Within ωB97X-D3(BJ), the reactant complex of the gas-phase protolysis NiCp2 + PH3 → Ni(PH2)Cp + CpH (on the triplet surface) is found to have a distance between the Ni and C atoms whose bond is broken in the reaction of 2.20 angstrom, a MBO of the Ni–C bond that breaks in the reaction of 1.86, a distance between the H and P atoms whose bond is broken in the reaction of 1.42 angstrom, a MBO of the H–P bond that breaks in the reaction of 0.98, a r(Ni–P) for the bond made in the reaction of 4.30 angstrom and a Mayer bond order of the Ni–P bond formed in the reaction of 0.00. the transition state of the gas-phase protolysis NiCp(NO) + HCl → NiCl(NO) + CpH (singlet path) was studied in ωB97X-D3(BJ) (remark: spin-contaminated), where its r_Ni–C (breaking bond) equals 2.12 angstrom, its order of the breaking nickel-carbon bond from Mayer analysis equals 1.09, its r_H–Cl (breaking bond) equals 1.34 angstrom, its order of the breaking hydrogen-chlorine bond from Mayer analysis equals 0.79, its Ni-Cl distance (forming bond) equals 2.47 angstrom and its Mayer bond order (MBO) of the Ni–Cl bond being formed equals 0.33.